Simulation summary

Crystal  Space group  System  Functional  Remark  Result
Ca2 Hf1 Nb1 Sb4  P2/m, no. 10  -  DFT (PBEsol)  -  K_0 64 GPa
O6 S1 Sb2  C2/c, no. 15  -2.25% biaxial strain in the (010) plane  DFT (PBEsol)  without LO-TO splitting  highest-frequency Γ mode without LO–TO splitting 1109 cm-1